First-principles data

AgAl7Ca2 (space group P4mm), neutral interstitial C atom, 40-atom host supercell | GGA-PBEsol | near-Fermi-level density of states (DOS, window half-width ≈ 0.4 eV): 0.315 states/eV per atom
Sr2Sb2Te (space group I4/mmm), (101) surface, 8.3 Å film | r2SCAN+SOC | calculated VBM–CBM gap: 0.31 eV
O4SnZn2 (space group Cmmm) | SevenNet-0 (machine-learned potential) | formation energy from the elements: -1.52 eV/atom
CNb2Sb (space group R-3m), (11-20) slab, 11.4 Å thick | HSE12s | workfunction: 4.03 eV
AgCa2O8Rh3 (space group R3m), neutral Ca-site vacancy (6-fold site), 56-atom host supercell | HSE12s | net spin magnetic moment per cell: 2 Bohr magnetons | maximum local spin moment: 0.647 Bohr magnetons
AlCNNb (space group P3m1), neutral antisite Al on the C sublattice, 36-atom host supercell | HSE | near-Fermi-level density of states (DOS, window half-width ≈ 0.4 eV): 0.285 states/eV per atom
CdZn5S5Se (space group Cm), neutral Zn vacancy (site 2 of 5), 36-atom cell, from the pure elements | r2SCAN+rVV10 (remark: doubtful: it includes the strain energy of another functional's geometry) | formation energy E_f: 4.38 eV
SnGeHf2Br12 (space group C2/m) | r2SCAN+rVV10 (remark: doubtful) | average electron effective mass: 0.64 m₀
AlAsGaSb (space group Cm), (010) slab, 13.3 Å thick | MS1 (remark: doubtful: it includes the strain energy of another functional's geometry) | surface energy γ: 0.48 J/m2
LaRh2Zn5 (space group Immm), (010) slab, 3.7 Å thick | HSEsol | workfunction: 3.89 eV
CN2NbTi2 (space group I4/mmm), neutral Ti-site vacancy, 30-atom host supercell, chemical potentials taken from the elemental phases | GGA-PBEsol | formation energy E_f: 3.80 eV
Ag3KSSe3Zr (space group R3m) | r²SCAN | direction-averaged hole mass m_h (harmonic mean): 0.766 m₀ | energy of mixing ΔE_mix (reference states: KAg3ZrSe4 and KAg3ZrS4, both in space group P-43m): -5.929 meV/atom